Simulation summary

Task: estimate the r²SCAN0 result for Sr5Ta2Sb2O15 (P3m1) (remark: doubtful: it includes the strain energy of another functional's geometry).
Answer: E_mix (ref. Sr5Ta4O15 and Sr5Sb4O15, both P-3m1) -13.91 meV/atom